r²SCAN+rVV10 run on single Cu adatom at a close-packed step of Ta(110) (remark: this method missed its lab check on barriers; the slab's magnetism may be an artefact) finished: edge-diffusion activation barrier at the lower step edge (hop mechanism) = 0.387 eV